DFT results

MoW3O12 (P1) was studied in PET-OMat-S (machine-learned potential), where its G_VRH equals 57.06 GPa, its modulus of elasticity (Hill average) equals 117.2 GPa, its highest Gamma-point phonon wavenumber of the calculated cell equals 1000 cm⁻¹, its E_mix (ref. WO3 and MoO3, both P21/c) equals 9.855 meV per atom, its Poisson's ratio (Hill) equals 0.027 and its longitudinal sound velocity vl (polycrystalline) equals 4.374 km s⁻¹.
Within SevenNet-l3i5+D3(BJ) (machine-learned potential), Al4P3As (P3m1) is found to have a G_VRH of 37.73 GPa, a modulus of elasticity (Hill average) of 99.23 GPa, a second-order elastic constant C11 of 148.7 GPa, a second-order elastic constant C12 of 70.69 GPa, a second-order elastic constant C13 of 51.75 GPa and a second-order elastic constant C33 of 158.9 GPa.
Rb2K2Cs4Se3S (Fmm2) was studied in PET-MAD-S 1.6+D3(BJ) (machine-learned potential), where its G_VRH equals 4.90 GPa, its modulus of elasticity (Hill average) equals 13.30 GPa, its highest Gamma-point phonon wavenumber of the calculated cell equals 155.1 cm⁻¹, its E_mix (ref. Cs2KRbS2 and Cs2KRbSe2, both P-4m2) equals 2.033 meV per atom, its Poisson's ratio (Hill) equals 0.358 and its longitudinal sound velocity vl (polycrystalline) equals 2.575 km s⁻¹.
Within PET-MAD-S 1.6 (machine-learned potential), Pb4SSe2Te (R3m) is found to have a G_VRH of 22.98 GPa, a modulus of elasticity (Hill average) of 59.27 GPa, a second-order elastic constant C11 of 76.04 GPa, a second-order elastic constant C12 of 26.72 GPa, a second-order elastic constant C13 of 37.95 GPa and a second-order elastic constant C33 of 64.97 GPa.